Computed values

| Compound | System | Method | Remark | Overall barrier (largest rise from any state to a later one, desorption included) [eV] |
|---|---|---|---|---|
| (0001) surface of α-Al$_{2}$O$_{3}$, hydroxylated with 5.1 terminal and 5.1 bridging OH per nm² | reaction O-H* + MgCp2 → O-Mg(C5H5)* + CpH (first ligand exchange), computational cell spanning 1.37 nm^2 | rev-vdW-DF2//r2SCAN+rVV10 | r2SCAN+rVV10 missed its lab check on barriers; other bonds change too; the path ends above the lowest product, and the step's own rise may be far lower | 0.69 |
| α-AlF$_{3}$(11$\bar{2}$0) slab | ligand transfer F* + SiCl2(CH3)2 → Cl* + SiFCl(CH3)2, which hands Cl to a top Al atom (originally bonded to 5 F), in-plane supercell area: 1.39 nm2 | r2SCAN+rVV10 | this method missed its lab check on barriers; a more strongly bound state lies off this path | 0.98 |